bare TiN(100) versus amorphous SiO2 with 4.1 OH per nm², initial uptake of (2,4-dimethylpentadienyl)(ethylcyclopentadienyl)ruthenium after the inhibitor pyridine (100 Pa; a full layer wherever it stays), precursor at 10 Pa
functional: transition-state theory on r2SCAN+rVV10 (no better than guessing on published processes)
remark: this method missed its lab check on sticking probabilities; first steps on ideal surfaces, not a film's selectivity; one patch of a glass that a learned potential made; the limits are for a further step that takes 1 s or no time; the slab has a lower form; this approach missed its lab check on selectivity; uptake on SiO2 is rough; uptake on TiN(100) may be too low
lower limit of log10 of the uptake rate on TiN(100) over that on SiO2 (150 °C): -87.0
upper limit of log10 of the uptake rate on TiN(100) over that on SiO2 (150 °C): -79.2